monoclinic NbRh in P2/m by r2SCAN -> unscreened free-electron (Drude) plasma energy 5.48 eV, lowest principal unscreened plasma frequency 4.26 eV, position of the lowest plasmon resonance 10.05 eV, −ε$_1$/ε$_2$ at 633 nm 0.22, solar energy absorption of an opaque layer 34 %, visible transmittance T$_{vis}$ at a film thickness of 10 nm 17 %